Computed values

Task: estimate the LAK result for a Si(Ge) center in hexagonal Mg3PtAl3Ge2 (#189) (site fraction 1/6) (remark: doubtful: it includes the strain energy of another functional's geometry).
Answer: ΔE_sub 0.12 eV

Q: What does r2SCAN meta-GGA give for a neutral V(Zn) center in cubic ScCo4Zn (#216) (cell size N_atoms = 24)?
A: The electronic DOS in a window of about ±0.4 eV centered on the Fermi energy is 0.861 states/eV per atom, the near-E_F spin polarization is -57.66 %, the net spin magnetization integrated over the cell is 23.38 μ_B and the largest single-site spin moment (m_max) is 1.810 μ_B.